With r2SCAN, we obtain for a neutral vacant scandium site (next to 4 Co, 6 Sc and 4 Zn) in Sc3CoZn2 (P4/mmm) (periodic cell with 24 atoms) (remark: doubtful) a net spin magnetic moment per cell of 1.485 Bohr magnetons.
With LDA, we obtain for a Pt6Ni5Si(0 1 0) slab (Cmmm) (11.5 Å slab) a net magnetization of 0.33 Bohr magnetons per atom.
With AM05, we obtain for sulfur-site selenium (site 2 of 2) in ordered Hf0.5Zr1.5S3 (C2/m) (site fraction 1/18) (remark: doubtful: the cells may differ in a second way, such as a distortion that only some of them made, so their differences needn't come from the stated change) a density of states within about 0.4 eV of the Fermi energy of 0.353 states/eV per atom.
With AM05, we obtain for Ca2B2SiO7 (P-421m) a calculated largest spacing between adjacent energy levels near the Fermi level of 5.916 eV and a calculated occupied-unoccupied gap of 5.916 eV.
With HSE06, we obtain for Ba2CuZn (Amm2) a calculated bandgap energy of 0.00 eV.
With LDA, we obtain for a Sc4N2Se3(0 1 0) slab (C2/m) (7.3 Å slab) a calculated direct gap E_g,dir of 1.363 eV.
With HSE06, we obtain for a sheet of VPtSe4 (remark: doubtful) an ionisation energy of 5.62 eV.
With HSEsol, we obtain for Ga2AlSb3 (Cmc21) a calculated direct gap E_g,dir of 0.941 eV.
With r2SCAN, we obtain for a double perovskite Ba2CaTeO6(1 1 0) slab (5.9 Å slab) a conduction band minimum below the vacuum level of 2.44 eV.
With PET-OMat-S (machine-learned potential), we obtain for Cs2GeBrCl4I (I4mm) a bulk modulus B of 8 GPa.
With PET-OMat-S (machine-learned potential), we obtain for Ba3Hf3As2P4 (P-1) a mean atomic volume of 25.5 Å³/atom.
With vdW-DF3-opt1, we obtain for Sc4PtZn2Ga (R-3m) a density of states within about 0.4 eV of the Fermi energy of 0.628 states/eV per atom.
With r2SCAN, we obtain for zinc-site silicon in Ti2ZnN MAX phase (with 25% silicon) a density of states within about 0.4 eV of the Fermi energy of 0.487 states/eV per atom.
Calculations on strontium-site hafnium (14-fold site) in Sr5Al6 (P-6m2) (site fraction 1/20) with LDA yield a density of states within about 0.4 eV of the Fermi energy of 0.587 states/eV per atom.
With r2SCAN, we obtain for a neutral vacant germanium site in a sheet of Ge6SnSe8 (30-atom supercell, referenced to the pure elements) (remark: doubtful: it includes the strain energy of another functional's geometry) a formation energy E_f of 0.49 eV.
Calculations on NaLaTiO4 (P4/nmm) with AM05 yield a calculated largest spacing between adjacent energy levels near the Fermi level of 2.430 eV and a calculated occupied-unoccupied gap of 2.430 eV.